First-principles data

| formula | case | theory | remark | trap energy E_T − E_V for the +2/0 transition, with E_V of 4H-SiC [eV] |
|---|---|---|---|---|
| substitutional P on the C site with added H near the SiO2/4H-SiC{0001} interface | 3.8 Å inside 4H-SiC from interface 1, SiO2/4H-SiC on the (0001) Si face | TASK | one site in one model; the passivant doesn't stay bonded at the defect; the same calculation in HSE06 missed its lab check | 1.06 |